First-principles data

We ran r2SCAN on a neutral Ta monovacancy in Co<sub>2</sub>Ta<sub>9</sub>S<sub>6</sub> (space group P-62m) (6k site at (0.2, 0.74, 0.5), Ta-rich conditions) and found that its formation energy E<sub>f</sub> is 2.59 eV.
We ran r2SCAN on the (100) MnPt<sub>3</sub>O<sub>6</sub> surface (space group Cmmm) (terminated by half a layer of O over half a layer of Pt, half a layer of O and MnPtO<sub>2</sub>) and found that its surface formation energy is 1.68 J m-2.
We ran r²SCAN+rVV10 on the (110) antifluorite Rb<sub>2</sub>O surface (terminated by Rb<sub>2</sub>O over Rb<sub>2</sub>O, from the bulk band edges) and found that its ionization potential is 2.32 eV.
When the (103) surface of Ba3PtS2 (space group Immm) (ending in Ba3PtS2 over Ba3PtS2) is calculated with r²SCAN+rVV10, the azimuthally averaged tensile surface stress is 0.7 N/m.
We ran r²SCAN+rVV10 with HSE06 band edges on a Se monovacancy in In<sub>2</sub>GeSe (space group I-42d) (at the chemical potential limit most favorable to the defect) and found that its E<sub>f</sub>(q = +2, E<sub>F</sub> = E<sub>VBM</sub>) is 1.08 eV, its E<sub>f</sub>(q = 0, E<sub>F</sub> = E<sub>VBM</sub>) is 1.52 eV, its E<sub>f</sub>(q = -1, E<sub>F</sub> = E<sub>VBM</sub>) is 2.59 eV and its E<sub>f</sub>(q = -2, E<sub>F</sub> = E<sub>VBM</sub>) is 3.09 eV.
When the (10-10) wurtzite ZnS surface (space group P6<sub>3</sub>mc) (terminated by ZnS over ZnS, from the bulk band edges) is calculated with HSE06, the electron affinity (EA) is 3.35 eV. As measured, ZnS (cubic, F-43m) has an electron affinity of 3.9 eV (298 K).
We ran r2SCAN on the (101) Fe<sub>5</sub>SiB<sub>2</sub> surface (space group I4/mcm) (terminated by Fe over Si) and found that its WF is 4.39 eV.
We ran r2SCAN on Ir<sub>5</sub>ZnIn<sub>2</sub>B<sub>2</sub> (space group P4/mbm) and found that its cell volume per atom is 13.5 Å³ per atom.